Calculations on Ga substituting for Ti in amorphous Ti42Si8N50 (mean across local environments, one per site) with r2SCAN (remark: not checked against measurements; a learned potential made the glass; other atoms move most in some hops; only 2 sites gave a value; sites were chosen for an easy hop of the host's atom) yield a ΔE_a vs Ti self-diffusion, vacancy hop (barrier difference − binding) of -0.34 eV.
Calculations on Na on Ti's site in amorphous Ru50Ti50 (mean over sites) with r2SCAN (remark: this method missed its lab check; a learned potential made the glass; other atoms move most in some hops; some hops don't start from their lowest state; only 1 site gave a value; sites were chosen for an easy hop of the host's atom) yield a ΔE_a vs Ti self-diffusion, vacancy hop (barrier difference − binding) of -0.99 eV.
With RPBE on r²SCAN geometries, we obtain for Li on Ti's site in amorphous TiSi (mean over sites) (remark: not checked against measurements; a learned potential made the glass; only 2 sites gave a value; sites were chosen for an easy hop of the host's atom) a ΔE_a vs Ti self-diffusion, vacancy hop (barrier difference − binding) of -0.69 eV.